First-principles data

We ran DFT-PBEsol on a nanosheet of Ta₂Sn₂Se₃S₅ and found that its average nearest-neighbor distance ⟨dNN⟩ is 2.500 Å, its vertical distance between the top and bottom atoms is 3.213 Å, its lattice constant a is 7.054 Å, its unit cell dimension b is 13.15 Å, its average distance between S and its 3 nearest neighbours is 2.538 Å and its average distance between Se and its 3 nearest neighbours is 2.665 Å.
We ran PBE+D3(BJ) on a nanosheet of W₂MoS₄Se₂ [Cm] (1 layer) and found that its average nearest-neighbor distance ⟨dNN⟩ is 2.433 Å, its vertical distance between the top and bottom atoms is 3.322 Å, its lattice constant a is 3.199 Å and its unit cell dimension b is 16.61 Å.
We ran DFT-PBEsol on the (001) surface of Al2Cu [P2/m] (19.7 Å film) and found that its average nearest-neighbor distance ⟨dNN⟩ is 2.604 Å, its slab thickness d between the centres of the outermost atoms is 17.80 Å and its minimum nearest-neighbour distance is 2.575 Å.
We ran PBE+D3(BJ) on a nanosheet of As₂Se₃ [P2₁/c] (2 layers) and found that its average nearest-neighbor distance ⟨dNN⟩ is 2.426 Å, its vertical distance between the top and bottom atoms is 8.049 Å and its average interlayer distance d is 4.886 Å.
We ran DFT-PBEsol on the Al₅InP₆ (010) surface [Cm] (17.6 Å film) and found that its average nearest-neighbor distance ⟨dNN⟩ is 2.368 Å, its slab thickness d between the centres of the outermost atoms is 16.40 Å and its minimum nearest-neighbour distance is 2.329 Å.
When the (001) surface of NiSbSe [P213] (9.0 Å film) is calculated with DFT-PBEsol, the average nearest-neighbor distance ⟨dNN⟩ is 2.414 Å, the slab thickness d between the centres of the outermost atoms is 7.526 Å and the minimum nearest-neighbour distance is 2.362 Å.
We ran PBE+D3(BJ) on a nanosheet of Sb₂S₃ [R3̄m] (1 layer) and found that its average nearest-neighbor distance ⟨dNN⟩ is 2.703 Å, its vertical distance between the top and bottom atoms is 6.511 Å and its lattice constant a is 3.865 Å.
We ran DFT-PBE on the CrB-type YGe (110) surface [Cmcm] (12.0 Å film) and found that its average nearest-neighbor distance ⟨dNN⟩ is 2.810 Å, its slab thickness d between the centres of the outermost atoms is 10.40 Å and its minimum nearest-neighbour distance is 2.689 Å.